Calculations on HfS2 (P-3m1) with Nb replacing 11.1% of the Hf atoms, i.e. 1.7×10²¹ Nb atoms per cm³ (neutral dopants periodically arranged in the layered bulk, cell fixed to the undoped r2SCAN+rVV10 one, spin-orbit interaction omitted) with HSE06 on r²SCAN+rVV10 geometries (remark: not checked against measurements; its carriers are neither clearly free nor bound) yield a mean energy of the lowest minority-spin Nb d level in the conduction band (above the valence band edge) of 2.43 eV, a bottom of the lowest minority-spin Nb d level in the conduction band (above the valence band edge) of 2.35 eV, a top of the lowest minority-spin Nb d level in the conduction band (above the valence band edge) of 2.51 eV, a filling of the lowest minority-spin Nb d level in the conduction band of 0.0 % and a share on Nb of the lowest minority-spin Nb d level in the conduction band of 48 %.